First-principles data

PBEsol predicts that KCaSb (space group P4/nmm, No. 129) has a real part of the complex refractive index at 193 nm of 1.004, a k (193 nm) of 1.245 and a long-wavelength refractive index n$_{∞}$ averaged over polarisation directions of 2.500. PBEsol predicts that Na2TiTeO6 (space group Fm-3m) has a real part of the complex refractive index at 193 nm of 1.552, a k (193 nm) of 0.584, a long-wavelength refractive index n$_{∞}$ averaged over polarisation directions of 2.238 and a birefringence Δn (n$_{e}$ − n$_{o}$) of 0.000.